SevenNet-l3i5 (machine-learned potential) predicts that cobalt (Fm-3m) has a total energy relative to the hexagonal close-packed (A3) phase of 4.26 meV per atom.
r2SCAN gives titanium (Fm-3m) (remark: doubtful: it includes the strain energy of another functional's geometry) a total energy relative to the hexagonal close-packed (A3) phase of 73.23 meV per atom.